First-principles data

HSE06 (partly with r²SCAN force constants) + T-matrix and Boltzmann transport gives a calcium-for-aluminum substitution in alpha-alumina (charge state -1, free-carrier scattering neglected, defect concentration 1 × 10²⁰ cm⁻³, T = 300 K, RTA) (remark: the same calculation in r2SCAN missed its lab check on dopants that give free carriers; the defect's scattering is probably a little low) a phonon frequency (below which 50% of the heat is carried) of 4.1 THz and a phonon mean free path (below which 50% of the heat is carried) of 54 nm. PBEsol (partly with r²SCAN force constants) + T-matrix and Boltzmann transport gives Ca on Hf's site in monoclinic HfO2 (P21/c) (charge -2, no free-carrier scattering, 1e20 defects/cm³, 300 K, relaxation-time approximation) (remark: the same calculation in r2SCAN missed its lab check on dopants that give free carriers; the defect's scattering is probably a little low; the host's anharmonic force constants fit less well than usual) a phonon frequency (below which 50% of the heat is carried) of 2.1 THz and a phonon mean free path (below which 50% of the heat is carried) of 43 nm. HSE06 (partly with r²SCAN force constants) + T-matrix and Boltzmann transport gives a cobalt-for-silicon substitution in 4H-silicon carbide (P6_3mc) (4H, hex. Si site, net charge +1, 1E+20 defects/cc, 300 K, relaxation-time approx., excl. free-carrier scattering) (remark: the same calculation in r2SCAN missed its lab check on dopants that give free carriers; the defect's scattering is probably a little low; from a small supercell, whose images affect the defect strongly) a phonon frequency (below which 50% of the heat is carried) of 3.3 THz and a phonon mean free path (below which 50% of the heat is carried) of 1400 nm. PBEsol (partly with r²SCAN force constants) + T-matrix and Boltzmann transport predicts that an arsenic-for-phosphorus substitution in B3 aluminum phosphide (neutral defects, 1 × 10²⁰ cm⁻³, 300 K, RTA) (remark: the same calculation in r2SCAN missed its lab check) has a phonon frequency (below which 50% of the heat is carried) of 2.2 THz and a phonon mean free path (below which 50% of the heat is carried) of 220 nm. HSE06 (partly with r²SCAN force constants) + T-matrix and Boltzmann transport gives a selenium-for-phosphorus substitution in zinc-blende indium phosphide (charge state +1, free-carrier scattering neglected, defect concentration 1 × 10²⁰ cm⁻³, T = 300 K, RTA) (remark: the same calculation in r2SCAN missed its lab check on dopants that give free carriers; the defect's scattering is probably a little low) a phonon frequency (below which 50% of the heat is carried) of 1.4 THz and a phonon mean free path (below which 50% of the heat is carried) of 430 nm. HSE06 (partly with r²SCAN force constants) + T-matrix and Boltzmann transport predicts that an yttrium-for-magnesium substitution in rock-salt magnesium oxide (charge state +1, free-carrier scattering neglected, defect concentration 1 × 10²⁰ cm⁻³, T = 300 K, RTA) (remark: the same calculation in r2SCAN missed its lab check on dopants that give free carriers; the defect's scattering is probably a little low) has a phonon frequency (below which 50% of the heat is carried) of 5.9 THz and a phonon mean free path (below which 50% of the heat is carried) of 28 nm. PBEsol (partly with r²SCAN force constants) + T-matrix and Boltzmann transport gives a tantalum-for-aluminum substitution in wurtzite aluminum nitride (P6_3mc) (charge q = 0, 2S = 2, n_def = 1×10²⁰ cm⁻³, T = 300 K, BTE-RTA) (remark: the same calculation in r2SCAN missed its lab check; leaves out scattering by the defect's spin or reorientation) a phonon frequency (below which 50% of the heat is carried) of 6.9 THz and a phonon mean free path (below which 50% of the heat is carried) of 38 nm. HSE06 (partly with r²SCAN force constants) + T-matrix and Boltzmann transport predicts that a chlorine-for-nitrogen substitution in c-boron nitride (charge state +2, free-carrier scattering neglected, defect concentration 1 × 10²⁰ cm⁻³, T = 300 K, RTA) (remark: the same calculation in r2SCAN missed its lab check on dopants that give free carriers; the defect's scattering is probably a little low; from a small supercell, whose images affect the defect strongly) has a phonon frequency (below which 50% of the heat is carried) of 6.6 THz and a phonon mean free path (below which 50% of the heat is carried) of 520 nm.